{"formula": "Ni-doped polar orthorhombic ZrO2 (Pca2₁) with Ni on 3.12% of cation sites and charge-compensating vacancies on 1.56% of O sites", "case": "zero external stress, random alloy modelled by one Zr31NiO63 SQS", "xc": "r2SCAN+rVV10", "mean Born effective charge on Ni atoms [e]": 2.14, "mean Born effective charge on Zr atoms [e]": 5.35, "mean Born effective charge on O atoms [e]": -2.67}